{"formula": "cubic Li2PdB", "sg": "F-43m", "xc": "a learned potential, which relaxed it where DFT didn't", "volume V from ML-potential-only geometry optimization [Å³ per atom]": 10.34, "E_form (relaxed and evaluated with an ML potential) [eV atom⁻¹]": -0.021, "energy above the hull after geometry optimization with a machine-learning force field alone [meV atom⁻¹]": 306}
{"formula": "RbGa2Ge4Te2", "sg": "Cmmm", "xc": "a learned potential, which relaxed it where DFT didn't", "volume V from ML-potential-only geometry optimization [Å³ per atom]": 27.25, "E_form (relaxed and evaluated with an ML potential) [eV atom⁻¹]": -0.324, "energy above the hull after geometry optimization with a machine-learning force field alone [meV atom⁻¹]": 54}
{"formula": "Sr2Ag3Cd", "sg": "P63/mmc", "xc": "a learned potential, which relaxed it where DFT didn't", "volume V from ML-potential-only geometry optimization [Å³ per atom]": 24.45, "E_form (relaxed and evaluated with an ML potential) [eV atom⁻¹]": -0.205, "energy above the hull after geometry optimization with a machine-learning force field alone [meV atom⁻¹]": 55}
{"formula": "hexagonal CaTi2SiN2", "sg": "P-6m2", "xc": "a learned potential, which relaxed it where DFT didn't", "volume V from ML-potential-only geometry optimization [Å³ per atom]": 12.84, "E_form (relaxed and evaluated with an ML potential) [eV atom⁻¹]": -1.125, "energy above the hull after geometry optimization with a machine-learning force field alone [meV atom⁻¹]": 251}